{"formula": "intermediate of the gas-phase ligand exchange Mo((CH3)3CN)2(N(CH3)2)2 + BH3 → MoH((CH3)3CN)2(N(CH3)2) + BH2N(CH3)2", "case": "2S+1 = 1, both reactant-side and product-side bonds present", "xc": "ωB97X-D3(BJ)", "entropy at 298 K and 1 bar relative to the separated reactants [J/(mol K)]": -175.6, "Mo-B distance (additional bond between the two reactants) [Å]": 2.55, "Mo-B Mayer bond order (additional bond between the two reactants)": 0.16, "total Hirshfeld charge on the first reactant's atoms [e]": 0.29}
{"formula": "gas-phase SnCl2 + GeH4 ligand-exchange product complex before dissociation into SnHCl and GeH3Cl", "case": "spin-zero state", "xc": "ωB97X-D3(BJ)", "entropy at 298 K and 1 bar relative to the separated reactants [J/(mol K)]": -127.4, "total Hirshfeld charge on the first reactant's atoms [e]": -0.10}